Simulation summary

Task: estimate the r2SCAN+U result for MnMoBO4 in No. 62.
Answer: magnetic moment per atom 0.3 μ_B/atom

Q: What does DFT (r2SCAN) give for Sr3Sn in Pm-3m?
A: The magnetic moment per atom is 0.0 μ_B/atom.

Task: estimate the DFT (r2SCAN) result for InTaO2 in R-3 (remark: the magnetic order is undecided).
Answer: magnetic moment per atom 0.1 μ_B/atom

Q: What does DFT (r2SCAN) give for CuSi2 in C2/m?
A: The magnetic moment per atom is 0.0 μ_B/atom.

Q: What does DFT (r2SCAN) give for CrGe4 in No. 139 (remark: the magnetic order is undecided)?
A: The magnetic moment per atom is 0.5 μ_B/atom.

Task: estimate the DFT (r2SCAN) result for Ba2CuTaTe5 in C2/m (remark: the magnetic order is undecided).
Answer: magnetic moment per atom 0.0 μ_B/atom

Q: What does DFT (r2SCAN) give for Fe5N in No. 55?
A: The magnetic moment per atom is 2.3 μ_B/atom.

Task: estimate the r2SCAN+rVV10 result for GeSb2O7 in No. 14.
Answer: magnetic moment per atom 0.0 μ_B/atom

Task: estimate the DFT (r2SCAN) result for SrPd2Ge4 in C2/m.
Answer: magnetic moment per atom 0.0 μ_B/atom

Task: estimate the DFT (r2SCAN) result for MgMnNi4Al2 in No. 139.
Answer: magnetic moment per atom 0.7 μ_B/atom

Q: What does r2SCAN+rVV10 give for Sb4Se5S in No. 11?
A: The magnetic moment per atom is 0.0 μ_B/atom.

Q: What does r2SCAN+U give for V3As2O9 in No. 4?
A: The magnetic moment per atom is 0.2 μ_B/atom.